First-principles data

At the the study of a defect (r²SCAN, against HSE06's band edges) level, a Zn_{i} center in anosovite-type Ta3N5 shows an energy of formation of the defect with the Fermi energy at the gap centre, in the growth limit that favours it of -0.19 eV and an interstitial formation energy at mid-gap (elemental reference) of -0.19 eV.
At the the study of a defect (r²SCAN+rVV10, against HSE06's band edges) level, a Zn_{i} center in In5SnSb3Te (space group P1) shows an energy of formation of the defect with the Fermi energy at the gap centre, in the growth limit that favours it of 1.39 eV and an interstitial formation energy at mid-gap (elemental reference) of 1.20 eV.
According to the study of a defect (r²SCAN, against HSE06's band edges), a Te_{Pd} center in SrPdTeO6 (space group P312) has an energy of formation of the defect with the Fermi energy at the gap centre, in the growth limit that favours it of -0.33 eV.
At the the study of a defect (r²SCAN, against HSE06's band edges) level, Ag on Cu's site in stannite Cu2ZnGeS4 (space group I-42m) shows an energy of formation of the defect with the Fermi energy at the gap centre, in the growth limit that favours it of 0.35 eV.
According to the study of a defect (r²SCAN, against HSE06's band edges), a C_{N} center in YAl7N8 (space group Cm) has an energy of formation of the defect with the Fermi energy at the gap centre, in the growth limit that favours it of 1.59 eV.
According to the study of a defect (r²SCAN+rVV10, against HSE06's band edges), a Na_{i} center in wurtzite InAs (space group P63mc) has an energy of formation of the defect with the Fermi energy at the gap centre, in the growth limit that favours it of -0.07 eV and an interstitial formation energy at mid-gap (elemental reference) of -0.79 eV.
At the the study of a defect (r²SCAN+rVV10, against HSE06's band edges) level, V on Mg's site in Mg3Se2S (space group Cc) shows an energy of formation of the defect with the Fermi energy at the gap centre, in the growth limit that favours it of 1.14 eV.
According to the study of a defect (r²SCAN+rVV10, against HSE06's band edges), a Bi_{i} center in Ba2CaBi2 (space group Cmc21) has an energy of formation of the defect with the Fermi energy at the gap centre, in the growth limit that favours it of 1.75 eV and an interstitial formation energy at mid-gap (elemental reference) of 0.32 eV.
According to the study of a defect (r²SCAN+rVV10, against HSE06's band edges), a Te_{I} center in Rb3Bi2I6Br3 (space group P21/c) has an energy of formation of the defect with the Fermi energy at the gap centre, in the growth limit that favours it of 1.40 eV.
At the the study of a defect (r²SCAN, against HSE06's band edges) level, a N_{i} center in MgHgZn2S4 (space group I-42m) shows an energy of formation of the defect with the Fermi energy at the gap centre, in the growth limit that favours it of 3.92 eV and an interstitial formation energy at mid-gap (elemental reference) of 2.89 eV.
According to the study of a defect (r²SCAN, against HSE06's band edges), a Mo_{Ag} center in Ag2CuAsO4 (space group P1) has an energy of formation of the defect with the Fermi energy at the gap centre, in the growth limit that favours it of 3.35 eV.
According to the study of a defect (r²SCAN, against HSE06's band edges), interstitial Cl in skutterudite CoAs3 (space group Im-3) has an energy of formation of the defect with the Fermi energy at the gap centre, in the growth limit that favours it of 0.05 eV and an interstitial formation energy at mid-gap (elemental reference) of -1.15 eV.
At the the study of a defect (r²SCAN+rVV10, against HSE06's band edges) level, a N_{O} center in C6H4B2O4 (space group Pbca) shows an energy of formation of the defect with the Fermi energy at the gap centre, in the growth limit that favours it of 0.07 eV.
According to the study of a defect (r²SCAN, against HSE06's band edges), a P_{i} center in TaON (space group C2/m) has an energy of formation of the defect with the Fermi energy at the gap centre, in the growth limit that favours it of 0.92 eV and an interstitial formation energy at mid-gap (elemental reference) of 0.61 eV.
At the the study of a defect (r²SCAN+rVV10, against HSE06's band edges) level, a Sb_{Ge} center in beta-GeS2 shows an energy of formation of the defect with the Fermi energy at the gap centre, in the growth limit that favours it of 1.16 eV.
According to the study of a defect (r²SCAN+rVV10, against HSE06's band edges), Pd on Ga's site in CuGaTeSe (space group I212121) has an energy of formation of the defect with the Fermi energy at the gap centre, in the growth limit that favours it of 1.32 eV.
At the the study of a defect (r²SCAN+rVV10, against HSE06's band edges) level, interstitial Zn in PtS2 (space group P-3m1) shows an energy of formation of the defect with the Fermi energy at the gap centre, in the growth limit that favours it of 2.57 eV and an interstitial formation energy at mid-gap (elemental reference) of 0.91 eV.
According to the study of a defect (r²SCAN, against HSE06's band edges), a Li_{Zn} center in ilmenite-type ZnTiO3 has an energy of formation of the defect with the Fermi energy at the gap centre, in the growth limit that favours it of 0.25 eV.
According to the study of a defect (r²SCAN, against HSE06's band edges), Al incorporated on the Bi sublattice in Bi4O4Se3 (space group Amm2) has an energy of formation of the defect with the Fermi energy at the gap centre, in the growth limit that favours it of 2.11 eV.
According to the study of a defect (r²SCAN, against HSE06's band edges), an Au_{Zn} center in Zn3BeO4 (space group I-42m) has an energy of formation of the defect with the Fermi energy at the gap centre, in the growth limit that favours it of 2.41 eV.
At the the study of a defect (r²SCAN, against HSE06's band edges) level, a Tl_{Ti} center in BaTi6O13 (space group P-1) shows an energy of formation of the defect with the Fermi energy at the gap centre, in the growth limit that favours it of 2.02 eV.
According to the study of a defect (r²SCAN+rVV10, against HSE06's band edges), an O_{i} center in Hg2CdTe3 (space group Cc) has an energy of formation of the defect with the Fermi energy at the gap centre, in the growth limit that favours it of 1.58 eV and an interstitial formation energy at mid-gap (elemental reference) of -0.23 eV.
According to the study of a defect (r²SCAN+rVV10, against HSE06's band edges), interstitial Cl in tetradymite-type Bi2Te2Se (space group R-3m) has an energy of formation of the defect with the Fermi energy at the gap centre, in the growth limit that favours it of 1.68 eV and an interstitial formation energy at mid-gap (elemental reference) of 0.24 eV.
At the the study of a defect (r²SCAN, against HSE06's band edges, with one trapped carrier's self-interaction removed) level, Ta on Ti's site in Zr5Ti7O24 (space group Pc) shows an energy of formation of the defect with the Fermi energy at the gap centre, in the growth limit that favours it of -1.14 eV.
According to the study of a defect (r²SCAN+rVV10, against HSE06's band edges), Y on Ge's site in Ag2HgGeTe2S2 (space group C2) has an energy of formation of the defect with the Fermi energy at the gap centre, in the growth limit that favours it of 2.32 eV.
At the the study of a defect (r²SCAN, against HSE06's band edges) level, a Ti_{P} center in MgP2 (space group Pna21) shows an energy of formation of the defect with the Fermi energy at the gap centre, in the growth limit that favours it of 3.50 eV and a defect formation energy at mid-gap on the lowest-energy site under the most favorable growth conditions of 3.50 eV.
At the the study of a defect (r²SCAN, against HSE06's band edges) level, a Cu_{i} center in Zn2SiO4 (space group Pbca) shows an energy of formation of the defect with the Fermi energy at the gap centre, in the growth limit that favours it of 1.10 eV and an interstitial formation energy at mid-gap (elemental reference) of 1.10 eV.
According to the study of a defect (r²SCAN+rVV10, against HSE06's band edges), a H_{i} center in C2F4 (space group P21/c) has an energy of formation of the defect with the Fermi energy at the gap centre, in the growth limit that favours it of 0.18 eV.
At the the study of a defect (r²SCAN, against HSE06's band edges) level, interstitial Br in AgPS (space group Pnma) shows an energy of formation of the defect with the Fermi energy at the gap centre, in the growth limit that favours it of 2.16 eV and an interstitial formation energy at mid-gap (elemental reference) of 1.08 eV.
According to the study of a defect (r²SCAN, against HSE06's band edges), a Fe_{Bi} center in Bi2O2Te (space group I4/mmm) has an energy of formation of the defect with the Fermi energy at the gap centre, in the growth limit that favours it of 1.54 eV.
According to the study of a defect (r²SCAN, against HSE06's band edges), an Al_{i} center in Be2Si2AsP3 (space group C2) has an energy of formation of the defect with the Fermi energy at the gap centre, in the growth limit that favours it of 4.03 eV and an interstitial formation energy at mid-gap (elemental reference) of 3.37 eV.
According to the study of a defect (r²SCAN, against HSE06's band edges), a Cu_{Zn} center in Cu2ZnSiTe3S (space group Cm) has an energy of formation of the defect with the Fermi energy at the gap centre, in the growth limit that favours it of -0.23 eV and a defect formation energy at mid-gap on the lowest-energy site under the most favorable growth conditions of -0.23 eV.